First-principles data

According to ωB97M-V/C-PCM//B3LYP-D4, aqueous hydrolysis of the silicon–nitrogen bond by H2O in silicon nitride modeled as the SiF3-NHSiH3 cluster (no further explicit waters, etchant at 1 mol/L, associative path) (remark: this method missed its lab check; ωB97M-V's Si-N barriers are far below those from measured etch rates) has an effective activation Gibbs energy at 25 °C (maximum rise above the lowest preceding minimum, reactants included) of 103.8 kJ mol⁻¹ and a log₁₀(k_TST/s⁻¹) per bond (pure H₂O, 25 °C) of -5.4.
At the ωB97M-V/SMD//B3LYP-D4 level, the aqueous cleavage of the Si-H bond of Si(CH3)3-H (a cluster model of hydrogen-rich SiC or SiCO) by HF (3 further explicit waters, etchant at 1 mol/L, direct path with no adduct) (remark: this method missed its lab check) shows an effective activation Gibbs energy at 25 °C (maximum rise above the lowest preceding minimum, reactants included) of 127.5 kJ mol⁻¹, a log10 of the pseudo-first-order Eyring rate constant per bond in s⁻¹ at 25 °C and 1 mol/L etchant of -9.5 and a log k_2 (Eyring, per bond, k_2 in M⁻¹ s⁻¹, 25 °C, infinite dilution) of -9.5.
According to ωB97M-V/SMD//B3LYP-D4, the aqueous oxidation of the Cd-Se bond of Cd(OH)(H2O)2-SeH (a cluster model of CdSe) by H2O2 (3 further explicit waters, etchant at 1 mol/L, an alternative to the lowest path found, multistep oxidation) (remark: this method missed its lab check; the vibrations don't confirm a saddle; probably too high, as this functional overestimates saddles with a long O-O bond; the metal has fewer neighbors than in many solids, so may react far more easily than its film; the metal may hold too few waters; ωB97M-V's barriers on metals are below measured ones) has an effective activation Gibbs energy at 25 °C (maximum rise above the lowest preceding minimum, reactants included) of 125.0 kJ mol⁻¹.
According to ωB97M-V/C-PCM//B3LYP-D4, H3PO4-mediated Ga–P bond scission in the GaP model cluster Ga(OH)2(H2O)-PH2 in water (2 further explicit waters, etchant at 1 mol/L, a path on which the metal first binds the new group) (remark: this method missed its lab check; the metal has fewer neighbors than in many solids, so may react far more easily than its film; the metal may hold too few waters; ωB97M-V's barriers on metals are below measured ones) has an effective activation Gibbs energy at 25 °C (maximum rise above the lowest preceding minimum, reactants included) of 67.2 kJ mol⁻¹ and a log10 of the pseudo-first-order Eyring rate constant per bond in s⁻¹ at 25 °C and 1 mol/L etchant of 1.0.
At the r2SCAN-D4/SMD//B3LYP-D4 level, the aqueous cleavage of the Ti-N bond of Ti(OOH)(OH)2-NHTi(OH)3 (a cluster model of titanium nitride in peroxide) by HF2⁻ (3 further explicit waters, etchant at 1 mol/L, a path on which the metal first binds the new group) (remark: this method missed its lab check; a structure keeps a stray imaginary mode; rough, as its top isn't a saddle; the metal has fewer neighbors than in many solids, so may react far more easily than its film; the metal may hold too few waters; ωB97M-V's barriers on metals are below measured ones; forms with a further bridge, which can be much lower, were left out) shows an effective activation Gibbs energy at 25 °C (maximum rise above the lowest preceding minimum, reactants included) of 14.2 kJ mol⁻¹ and a log10 of the pseudo-first-order Eyring rate constant per bond in s⁻¹ at 25 °C and 1 mol/L etchant of 10.3.
At the LC-ωPBE-D3(BJ)/SMD//B3LYP-D4 level, peroxyacetic acid/HF oxidation of the Si-H bond in the SiGe cluster model SiH(GeH3)2-H, in water (3 further explicit waters, etchant at 1 mol/L, its parts already together, one-step oxidation) (remark: this method missed its lab check) shows an effective activation Gibbs energy at 25 °C (maximum rise above the lowest preceding minimum, reactants included) of 158.1 kJ mol⁻¹ and a log10 of the Eyring rate constant per bond (s⁻¹) at 25 °C and 1 M preassociated etchant of -14.9.
According to ωB97M-V/C-PCM//B3LYP-D4, the aqueous cleavage of the Si-N bond of Si(NH2)2(OH)-NHSiH3 (a cluster model of silicon nitride) by acetic acid (3 further explicit waters, etchant at 1 mol/L, an alternative to the lowest path found, associative path) (remark: this method missed its lab check; ωB97M-V's Si-N barriers are far below those from measured etch rates) has an effective activation Gibbs energy at 25 °C (maximum rise above the lowest preceding minimum, reactants included) of 68.6 kJ mol⁻¹.
According to ωB97M-V/SMD//B3LYP-D4, NH3-mediated hydrolytic B-O cleavage of BF2-OSi(OH)3 (a cluster representing borosilicate glass) in water (3 further explicit waters, etchant at 1 mol/L, associative path) (remark: this method missed its lab check; rough, as its top isn't a saddle) has an effective activation Gibbs energy at 25 °C (maximum rise above the lowest preceding minimum, reactants included) of 82.7 kJ mol⁻¹ and a log10 of the pseudo-first-order Eyring rate constant per bond in s⁻¹ at 25 °C and 1 mol/L etchant of -1.7.